Calculated properties

r²SCAN + T-matrix and Boltzmann transport predicts that an Er substitutional on C in 4H-SiC (P63mc) (4H polytype, quasi-cubic (k) C site, charge +3, Er relaxed off the site, like an interstitial beside a vacancy, no free-carrier scattering, 1e20 defects/cm³, averaged over directions) (remark: this method missed its lab check on dopants that give free carriers; the defect's scattering is probably a little low) has a phonon thermal conductivity at 200 K of 133 W/m-K, a phonon thermal conductivity at 400 K of 75.6 W/m-K and a phonon thermal conductivity at 600 K of 58.1 W/m-K.

r²SCAN+rVV10//rev-vdW-DF2 predicts that the reaction Al(hfac)(CH3)* → Al(CH3)* + hfac* on Al-terminated θ-CuAl2(001) (hfac: hexafluoroacetylacetonate) (remark: this method puts whole depositions too far uphill; the surface itself rearranges) has a ΔE of reaction with adsorbates at infinite separation of 0.51 eV.

r2SCAN meta-GGA predicts that polar o-Hf<sub>0.5</sub>Zr<sub>0.5</sub>O<sub>2</sub> with 3.12% of the cations replaced by Ba and 1.56% of the O sites left vacant as compensation ((111) thin film under +2% epitaxial strain, equal biaxial, one Zr<sub>16</sub>Hf<sub>15</sub>BaO<sub>63</sub> SQS supercell, single-domain, Cartesian 1 along the longest lattice vector of the polar cell, 3 along +P with fluorite as the zero of polarization) (remark: not checked against measurements) has an elastic stiffness constant C<sub>44</sub> of 80 GPa, an elastic stiffness constant C<sub>55</sub> of 58 GPa and an elastic stiffness constant C<sub>66</sub> of 96 GPa.

PBEsol on HSE06 geometries gives interstitial H (charge -1; 4.1 Å into the orthorhombic Hf0.5Zr0.5O2 from the interface; nearest its centre are H at 0.0 Å, Hf at 2.0 Å and O at 2.1 Å) in a stack of orthorhombic Hf0.5Zr0.5O2(100) on amorphous SiO2 (remark: atoms' shifts narrowly missed their lab check; one small model of the interface; the alloy is an ordered stand-in) a defect-induced initial-state Hf 4f core-level shift for one atom 3.2 Å from the defect center of -0.05 eV, a defect-induced initial-state O 1s core-level shift for one atom 3.4 Å from the defect center of -0.22 eV and a defect-induced initial-state O 1s core-level shift for one atom 3.6 Å from the defect center of -0.14 eV.